Calculated properties

Ir6Zn3AlGa2 (Immm) by optB88-vdW (remark: doubtful: it includes the strain energy of another functional's geometry) => Ir2ZnGa–Ir2ZnAl mixing energy (Fm-3m endmembers as reference) -1.532 meV/atom